Sb-site O (O_{Sb}) in zinc-blende gallium antimonide (in its lowest form at each charge) was studied in hybrid DFT (HSE06) (remark: not checked against measurements), where its ΔEf (q = +1, EF = E_VBM) at a hydrostatic volume change ΔV/V0 = -1.5% equals -116 meV, its ΔEf (q = +1, EF = E_VBM) at a hydrostatic volume change ΔV/V0 = +1.5% equals 107 meV, its formation energy shift for q = +1 at EF = EV under -2% in-plane biaxial strain on (001), energetically preferred orientation equals -124 meV, its formation energy shift for q = +1 at EF = EV under +2% in-plane biaxial strain on (001), energetically preferred orientation equals 282 meV, its strain-induced shift in formation energy for the lowest-energy defect orientation, uniaxial stress along [110], -1% strain, q = +1, EF = E_VBM equals -28 meV and its strain-induced shift in formation energy for the lowest-energy defect orientation, uniaxial stress along [110], +1% strain, q = +1, EF = E_VBM equals 25 meV.